Computed values

Crystal & Space group & System & Functional & Remark & Result \\
\hline
Al2ZrO5 & Cmcm & +3.38% shear strain between [100] and [001] & rigid-ion Morse (force field) & - & energy relative to the unstrained cell 3.854 meV/atom; shear stress 3.269 GPa \\
Cd2AsCl & P3m1 & -2.4% biaxial strain in the (0001) plane & DFT (PBE) & doubtful & energy relative to the unstrained cell 9.459 meV/atom \\
In3GaN4 & P3m1 & -1.6% uniaxial strain along [0001] & GFN1-xTB (tight binding) & - & energy relative to the unstrained cell 1.515 meV/atom; uniaxial stress, positive in tension -1.874 GPa \\
Cd$_5$S$_3$Se$_2$ & R3m, rhombohedral & (0001)-plane biaxial strain: +2% & Stillinger-Weber (force field) & - & energy relative to the unstrained cell 8.006 meV/atom; mean in-plane stress, positive in tension 2.406 GPa \\
MgZnO$_2$ & P4/mmm, tetragonal & (001)-plane biaxial strain: +1.5% & rigid-ion Morse (force field) & - & energy relative to the unstrained cell 4.056 meV/atom; mean in-plane stress, positive in tension 4.478 GPa \\
Au & - & uniaxial ε_[001] = +1.6%, ε$_⊥$ = 0 & EAM (force field) & - & energy relative to the unstrained cell 2.813 meV/atom; uniaxial stress, positive in tension 3.394 GPa \\
h-BN & - & sheared by +1.5% between the [11$\bar{2}$0] and [1$\bar{1}$00] axes & rev-vdW-DF2 & - & energy relative to the unstrained cell 2.146 meV/atom; shear stress 5.129 GPa \\
scheelite LaNbO$_4$ & - & (001)-plane biaxial strain: +1% & DFT (PBE) & - & energy relative to the unstrained cell 1.776 meV/atom; mean in-plane stress, positive in tension 2.149 GPa \\
CaMg$_4$Y & P$\bar{6}$m2, hexagonal & (0001)-plane biaxial strain: +1.6% & r2SCAN meta-GGA & doubtful: it includes the strain energy of another functional's geometry & energy relative to the unstrained cell 0.576 meV/atom \\
Li2HOCl & Pnma & +2.4% biaxial strain in the (001) plane & PET-OMAD-S (machine-learned potential) & - & energy relative to the unstrained cell 1.743 meV/atom; mean in-plane stress, positive in tension 0.740 GPa \\
W$_5$Mo$_2$ & Fmmm, orthorhombic & (001)-plane biaxial strain: -3% & PET-OMat-S (machine-learned potential) & - & energy relative to the unstrained cell 48.26 meV/atom; mean in-plane stress, positive in tension -17.05 GPa \\
Sc$_3$AlN$_4$ & C2/m, monoclinic & (001)-plane biaxial strain: -0.8% & DFT-LDA & - & energy relative to the unstrained cell 2.080 meV/atom; mean in-plane stress, positive in tension -4.143 GPa \\
TaVN$_2$ & Amm2, orthorhombic & (001)-plane biaxial strain: +0.8% & PET-OMat-S (machine-learned potential) & - & energy relative to the unstrained cell 2.870 meV/atom; mean in-plane stress, positive in tension 5.798 GPa \\
Al3Fe & Pm-3m & -3.6% biaxial strain in the (110) plane, other dimensions held & PET-OMAD-S (machine-learned potential) & - & energy relative to the unstrained cell 36.25 meV/atom; mean in-plane stress, positive in tension -13.45 GPa \\
Ni2AgSn & Fm-3m & +1.6% biaxial strain in the (111) plane & optB88-vdW & doubtful: it includes the strain energy of another functional's geometry & energy relative to the unstrained cell -0.469 meV/atom \\
In$_2$GaP$_3$ & P3m1, trigonal & sheared by +1.2% between the [1$\bar{1}$00] and [11$\bar{2}$0] axes & MACE-MPA-0 (machine-learned potential) & - & energy relative to the unstrained cell 0.375 meV/atom; shear stress 0.404 GPa \\